Calculated properties

compound	symmetry	functional	result
cubic Na3SbS4	-	r²SCAN	average Na Bader charge 0.87 e; average Sb Bader charge 1.63 e; average S Bader charge -1.06 e
Mo2TbKO8	Pbcn	r²SCAN	average K Bader charge 0.90 e; average Tb Bader charge 2.29 e; average Mo Bader charge 2.75 e; average O Bader charge -1.09 e
MnNpSn2S5	Cmc21	r2SCAN+rVV10	average Mn Bader charge 1.21 e; average Np Bader charge 2.01 e; average Sn Bader charge 1.08 e; average S Bader charge -1.07 e
Ru2WV5	I4/mmm	r²SCAN	average V Bader charge 0.73 e; average W Bader charge -1.20 e; average Ru Bader charge -1.22 e
TaNbMo3	C2/m	r²SCAN	average Ta Bader charge 0.40 e; average Nb Bader charge 0.47 e; average Mo Bader charge -0.29 e
CrLa2N3	Immm	r²SCAN	average La Bader charge 1.82 e; average Cr Bader charge 1.25 e; average N Bader charge -1.63 e
ZnCo2ScGe2	P-3m1	r²SCAN	average Sc Bader charge 1.58 e; average Co Bader charge -0.31 e; average Zn Bader charge 0.31 e; average Ge Bader charge -0.64 e
MnAg2Au	Pmm2	r²SCAN	average Mn Bader charge 0.92 e; average Ag Bader charge -0.11 e; average Au Bader charge -0.69 e
ScAgTe2	R-3m	r2SCAN+rVV10	average Ag Bader charge 0.32 e; average Sc Bader charge 1.69 e; average Te Bader charge -1.00 e
Pt6Y2Ge	P-3m1	r²SCAN	average Y Bader charge 1.88 e; average Pt Bader charge -0.74 e; average Ge Bader charge 0.69 e
Ta2Bi2SrO9	Cmc2_1	r2SCAN+rVV10	average Sr Bader charge 1.62 e; average Bi Bader charge 1.86 e; average Ta Bader charge 3.06 e; average O Bader charge -1.27 e
Ag3SbSe2S2	C2	r2SCAN+rVV10	average Ag Bader charge 0.37 e; average Sb Bader charge 1.35 e; average Se Bader charge -0.52 e; average S Bader charge -0.72 e
CsCl-type USb	-	r2SCAN+rVV10	average U Bader charge 1.13 e; average Sb Bader charge -1.13 e
Al4Ga3Ca	P4/mmm	r²SCAN	average Ca Bader charge 1.40 e; average Ga Bader charge -1.93 e; average Al Bader charge 1.09 e
Cu2Na2Si4O11	P-1	r2SCAN+U	average Na Bader charge 0.90 e; average Cu Bader charge 1.27 e; average Si Bader charge 3.33 e; average O Bader charge -1.61 e
NiZrScSi2	C2/m	r²SCAN	average Sc Bader charge 1.55 e; average Zr Bader charge 1.35 e; average Ni Bader charge -0.86 e; average Si Bader charge -1.02 e
Cu3CoLa2As4	P-4m2	r²SCAN	average La Bader charge 1.58 e; average Co Bader charge 0.01 e; average Cu Bader charge 0.02 e; average As Bader charge -0.81 e
C20H13Cl2N3	P-1	r2SCAN+rVV10	average C Bader charge 0.12 e; average H Bader charge 0.08 e; average N Bader charge -0.95 e; average Cl Bader charge -0.25 e
C14H14BrN	P-1	r2SCAN+rVV10	average C Bader charge 0.05 e; average H Bader charge 0.04 e; average N Bader charge -1.22 e; average Br Bader charge -0.11 e
MgSi	P-1	r²SCAN	average Mg Bader charge 1.58 e; average Si Bader charge -1.58 e
La4CaN4	I4/m	r²SCAN	average Ca Bader charge 1.35 e; average La Bader charge 1.60 e; average N Bader charge -1.85 e
Fe2IrPt	P4/mmm	r²SCAN	average Fe Bader charge 0.80 e; average Ir Bader charge -0.81 e; average Pt Bader charge -0.79 e
Ce2Te5	Cmcm	r2SCAN+rVV10	average Ce Bader charge 1.65 e; average Te Bader charge -0.66 e
GaNiCu2S4	I-42m	r²SCAN	average Cu Bader charge 0.61 e; average Ni Bader charge 0.76 e; average Ga Bader charge 1.28 e; average S Bader charge -0.81 e